Calculated properties

| formula | space group | system | functional | remark | isotropic part of the ²⁹Si hyperfine tensor [MHz] | ²⁹Si dipolar hyperfine coupling T (A∥ = a_iso + 2T) [MHz] |
|---|---|---|---|---|---|---|
| Si | - | Mn_{i}–Au_{Si} complex, charge -1, spin 5/2, about C3v symmetry, nucleus: Si with 4 Si at 2.36 Å, 4.51 Å from the atom with the most spin, mean of 3 alike | hybrid DFT (HSE06) | sensitive to the k-mesh; the isotropic part lacks core polarization | -1.75 | -0.21 |
| beta-SiC | - | point defect Si_{C}, 3C polytype, charge +1, spin 1/2, about Cs symmetry, nucleus: Si with 3 C at 1.87 to 1.88 Å and 1 Si at 2.16 Å, 2.16 Å from the atom with the most spin | hybrid DFT (HSE06) | the isotropic part lacks core polarization | 9.36 | -1.19 |
| hafnon (HfSiO4) | - | Si_{Hf}–B_{Si} complex, charge 0, spin 1/2, about C1 symmetry, nucleus: Si with 5 O at 1.68 to 1.86 Å, part of the defect, 1.68 Å from the atom with the most spin | hybrid DFT (HSE06) | a lower, rearranged state exists; the isotropic part lacks core polarization | 39.8 | 0.98 |
| sinoite (Si2N2O) | - | point defect Cr_{Si}, charge -2, spin 2, about C1 symmetry, nucleus: Si with 1 O at 1.65 Å and 3 N at 1.65 to 1.76 Å, 3.03 Å from the atom with the most spin | hybrid DFT (HSE06) | the isotropic part lacks core polarization | -5.37 | -0.48 |
| quartz (SiO2) | P3_221 | S_{O}–Ge_{Si} complex, charge +1, spin 1/2, about C1 symmetry, nucleus: Si with 3 O at 1.58 to 1.59 Å and 1 S at 2.18 Å, 2.18 Å from the atom with the most spin | PBEsol on HSE06 geometries | the isotropic part lacks core polarization | 17.9 | 0.38 |